Within transition-state theory on RPBE//r²SCAN+rVV10, the reaction O-SiH2(NHtBu)* + H2O + H2O → O-SiH2(OH)* + tBuNH2 + H2O (co-reactant's ligand exchange; following O-H* + SiH2(NHtBu)2 → O-SiH2(NHtBu)* + tBuNH2; the grafted Si is bonded to one O of the surface) on low-cristobalite SiO2(101) with 4.9 single silanol groups per square nanometre (1.63 nm² cell) (remark: r2SCAN+rVV10 missed its lab check on barriers; a higher saddle may lie on the way; a lower path may exist; the products lie above the transition state) is found to have a log10 of the rate constant of crossing the barrier in s⁻¹ (from the adsorbed state, 100 °C) of 0.4, a log10 of the rate constant of crossing the barrier in s⁻¹ (from the adsorbed state, 200 °C) of 2.7, a log10 of the rate constant of crossing the barrier in s⁻¹ (from the adsorbed state, 300 °C) of 4.1 and a log10 of the rate constant of crossing the barrier in s⁻¹ (from the adsorbed state, 400 °C) of 5.2.
an O vacancy in amorphous InGaZnO4 (cooled at 270 K/ps) was studied in HSE06 (remark: a learned potential made the glass; probably too shallow; leaves out levels buried in the valence band; some of its traps are shallow in r2SCAN, and may ionise in a larger cell), where its standard deviation over sites of the filled Kohn-Sham defect level (charge 0) equals 0.40 eV.